single Cu adatom at an Co-substituted A-type step of Cu(111), with every second edge atom replaced by Co by transition-state theory on r²SCAN+rVV10 with PBEsol's prefactor (remark: this method missed its lab check on barriers; the added element's arrangement is assumed; only a scale, as the barrier is under 3 kT) -> terrace site-to-site jump frequency per path at 25 °C 1.3e+11 s⁻¹, terrace site-to-site jump frequency per path at 100 °C 2.2e+11 s⁻¹, terrace site-to-site jump frequency per path at 250 °C 4.1e+11 s⁻¹, terrace site-to-site jump frequency per path at 400 °C 5.9e+11 s⁻¹
single Cu adatom at a square-microfacet (A-type) step on the Ir(111) surface by transition-state theory on RPBE with r²SCAN+rVV10's prefactor (remark: the same calculation in r2SCAN+rVV10 missed its lab check on barriers) -> terrace site-to-site jump frequency per path at 25 °C 9.5e+09 s⁻¹, terrace site-to-site jump frequency per path at 100 °C 2.8e+10 s⁻¹, terrace site-to-site jump frequency per path at 250 °C 9.8e+10 s⁻¹
isolated Mo adatom at an Zn-alloyed close-packed step edge on Mo(110) (Zn in alternate edge sites) by transition-state theory on RPBE with r²SCAN+rVV10's prefactor (remark: the same calculation in r2SCAN+rVV10 missed its lab check on barriers; the adatom is metastable, as it's lower once it enters or rearranges the surface; the added element's arrangement is assumed) -> terrace site-to-site jump frequency per path at 25 °C 410 s⁻¹, terrace site-to-site jump frequency per path at 100 °C 36000 s⁻¹, terrace site-to-site jump frequency per path at 250 °C 5.9e+06 s⁻¹, terrace site-to-site jump frequency per path at 400 °C 1e+08 s⁻¹
a single Au adatom at an A step (with a square microfacet) of Al(111) by transition-state theory on RPBE with r²SCAN+rVV10's prefactor (remark: the same calculation in r2SCAN+rVV10 missed its lab check on barriers) -> terrace site-to-site jump frequency per path at 25 °C 6.4e+09 s⁻¹, terrace site-to-site jump frequency per path at 100 °C 1.9e+10 s⁻¹, terrace site-to-site jump frequency per path at 250 °C 6.5e+10 s⁻¹
isolated Mo(ads) at step B (triangular microfacet) of Ru(0001) by transition-state theory on PBEsol (remark: the same calculation in r2SCAN+rVV10 missed its lab check on barriers) -> terrace site-to-site jump frequency per path at 25 °C 390 s⁻¹, terrace site-to-site jump frequency per path at 100 °C 38000 s⁻¹, terrace site-to-site jump frequency per path at 250 °C 7.1e+06 s⁻¹, terrace site-to-site jump frequency per path at 400 °C 1.3e+08 s⁻¹
a single Rh adatom at a B step (with a triangular microfacet), with Zn in every second site of its edge, of Rh(111) by transition-state theory on PBEsol (remark: the same calculation in r2SCAN+rVV10 missed its lab check on barriers; the adatom is metastable, as it's lower once it enters or rearranges the surface; the added element's arrangement is assumed) -> terrace site-to-site jump frequency per path at 25 °C 8.5e+08 s⁻¹, terrace site-to-site jump frequency per path at 100 °C 4.1e+09 s⁻¹, terrace site-to-site jump frequency per path at 250 °C 2.5e+10 s⁻¹, terrace site-to-site jump frequency per path at 400 °C 6.8e+10 s⁻¹
a single Ni adatom at an A step (with a square microfacet) of Co(0001) by transition-state theory on RPBE (remark: the same calculation in r2SCAN+rVV10 missed its lab check on barriers; only a scale, as the barrier is under 3 kT) -> terrace site-to-site jump frequency per path at 400 °C 2e+11 s⁻¹
single Al adatom at a square-microfacet (A-type) step on the Pt(111) surface by transition-state theory on r²SCAN+rVV10 with PBEsol's prefactor (remark: this method missed its lab check on barriers; the slab's magnetism may be an artefact) -> terrace site-to-site jump frequency per path at 25 °C 2e+08 s⁻¹, terrace site-to-site jump frequency per path at 100 °C 1.5e+09 s⁻¹, terrace site-to-site jump frequency per path at 250 °C 1.5e+10 s⁻¹, terrace site-to-site jump frequency per path at 400 °C 5.3e+10 s⁻¹